Crystal & Space group & Theory & Exfoliation energy without layer relaxation [meV Å⁻²] & Bulk interlayer spacing [Å] & Shortest interlayer contact [Å] \\
\hline
monoclinic C4H8AgN3S & P2_1/m, no. 11 & r2SCAN+rVV10 & 47.5 & 7.36 & 2.17 \\
monoclinic KPaI$_{6}$ & C2/m & r2SCAN+rVV10 & 11.0 & 6.19 & 4.12 \\
monoclinic NaGa$_{2}$PaBr$_{8}$ & P2/m & r2SCAN+rVV10 & 13.4 & 4.95 & 3.18 \\
orthorhombic InSn$_{2}$SbTe$_{5}$ & Cmc2$_{1}$ & r2SCAN+rVV10 & 46.3 & 9.72 & 3.69 \\
C10H14N3NaO5S & P-1 & r2SCAN+rVV10 & 30.1 & 5.34 & 1.81 \\
triclinic CsAgI$_{2}$Br$_{6}$ & P1 & r2SCAN+rVV10 & 14.1 & 7.13 & 3.33 \\
monoclinic YBi$_{2}$S$_{4}$Cl & C2/m & r2SCAN+rVV10 & 44.9 & 4.05 & 3.12 \\
CsF·2H2O & Pmc21 & r2SCAN+rVV10 & 106.6 & 5.83 & 1.68 \\
InSb2Se4Br & C2/m & r2SCAN+rVV10 & 32.5 & 5.99 & 3.44 \\